First-principles data

crystal; symmetry; system; method; remark; hole mass (harmonic mean over directions) [m_e]
Cu2PbSe4Si; I-4; -; GGA-PBE; -; 0.577
SSe2Zn3; Cmc2_1; -; r2SCAN meta-GGA; -; 0.399
rocksalt sodium fluoride; Fm-3m; -; PW91; doubtful; 2.529
MoSSe; P6_3mc; -; TASK; -; 0.726
ordered Ba0.5Sr0.5PtO3; P-6m2; -; GGA-PBEsol; doubtful; 1.798
AlCuO6Ti2; R3; under biaxial strain of -1.5% in the (0001) plane; AM05+U; doubtful; 4.750
GeSi4C5; R3m; on the lattice of SnSi4C5; GGA-PBE; -; 0.546
ordered Na0.25Rb0.75H; Pmmm; +0.5% uniaxial strain parallel to [010]; DFT-LDA; -; 0.626